Simulation summary

According to HSEsol, Mo5Ta (space group Cmmm) (external pressure of 10 GPa) has an electronic density of states near the Fermi level (within about 0.2 eV) of 0.410 states/eV per atom.
According to DFT-r2SCAN, GaHf4InNb4 (space group Cmmm) has an electronic density of states near the Fermi level (within about 0.2 eV) of 0.871 states/eV per atom.
At the rev-vdW-DF2 level, Li (space group Im-3m) shows an electronic density of states near the Fermi level (within about 0.2 eV) of 0.484 states/eV per atom and a mean carrier speed at the Fermi energy of 8.309 10⁵ m/s.
At the BLYP level, PdS2Sn (space group R-3m) (with the lattice vectors of PdSnSe2) shows an electronic density of states near the Fermi level (within about 0.2 eV) of 0.926 states/eV per atom and a mean carrier speed at the Fermi energy of 4.426 10⁵ m/s.